DFT results

[DFT (r2SCAN)] B incorporated in place of trivalent C (bonded to three Si) near the interface between SiO₂ and basal-plane 4H-SiC, at a depth of 1.0 Å in 4H-SiC, measured from interface 2 between its C face (000-1) and SiO₂ (remark: one site in one model; one charge is only metastable; the same calculation in HSE06 missed its lab check): thermodynamic charge-state transition energy (-1/-2) measured from the valence band top of 4H-SiC = 3.27 eV